DFT results

SrTiV$_{2}$O$_{8}$ in C2/c, no. 15
functional: r2SCAN
electron mass parallel to the b-axis: 0.79 m₀
effective electron mass at 2° to the c direction: 1.2 m₀
electron effective mass at 2° from the normal to the bc plane: 8.5 m₀

C16H32In2N4 in P-1
functional: r2SCAN+rVV10
effective mass m$_{n}$* for electrons 22° away from the a axis: 3.7 m₀
conduction-band effective mass 19° off the ac-plane normal: 4.7 m₀
electron m* at 12° relative to the a–b plane normal: 16 m₀

Y$_{2}$MgZrO$_{6}$ in P2$_{1}$/c, no. 14
functional: r2SCAN
electron effective mass at 12° from the normal to the bc plane: 1.1 m₀
electron mass parallel to the b-axis: 1.3 m₀
effective electron mass at 12° to the c direction: 2.3 m₀

PtGeTe in Pca21
functional: r2SCAN
conduction-band effective mass along a: 0.38 m₀
electron effective mass along c: 0.50 m₀
electron mass parallel to the b-axis: 0.76 m₀

MgV$_{2}$O$_{2}$F$_{6}$ in P1, no. 1
functional: r2SCAN+U
conduction-band effective mass along a: 0.70 m₀
electron mass parallel to the b-axis: 5.2 m₀

Pb$_{2}$InI$_{5}$ in I4/mcm, no. 140
functional: r2SCAN+rVV10
electron effective mass in the ab plane: 0.31 m₀
electron effective mass along c: 35 m₀

K$_{3}$Bi$_{2}$PuS$_{6}$ in C2/m, no. 12
functional: r2SCAN+rVV10
conduction-band effective mass along a: 5.5 m₀
electron mass parallel to the b-axis: 22 m₀

MnAs$_{2}$O$_{6}$ in P$\bar{3}$1m, no. 162
functional: r2SCAN+U
electron effective mass in the ab plane: 0.34 m₀
electron effective mass along c: 0.47 m₀

PbGe(BO$_{3}$)$_{2}$ in R$\bar{3}$, no. 148
functional: r2SCAN
electron effective mass in the ab plane: 0.54 m₀
electron effective mass along c: 0.88 m₀

CdZnS$_{2}$ in Pna2$_{1}$, no. 33
functional: r2SCAN
electron effective mass along c: 0.18 m₀
electron mass parallel to the b-axis: 0.19 m₀
conduction-band effective mass along a: 0.20 m₀

Sr3O2I2 in C2/m
functional: r2SCAN+rVV10
electron mass parallel to the b-axis: 0.50 m₀
effective electron mass at 3° to the c direction: 0.51 m₀
electron effective mass at 3° from the normal to the bc plane: 0.86 m₀

SnTeS$_{4}$ in P2/m, no. 10
functional: r2SCAN+rVV10
electron effective mass at 5° from the normal to the bc plane: 0.32 m₀
electron mass parallel to the b-axis: 0.53 m₀
effective electron mass at 5° to the c direction: 0.68 m₀